compound; symmetry; functional; Néel temperature T_N [K]; mean-field ordering temperature [K]; paramagnetic Curie–Weiss temperature [K]; magnon bandwidth W [meV]
CrPSeS3; #12; r2SCAN+rVV10; 61; 143; 142; 52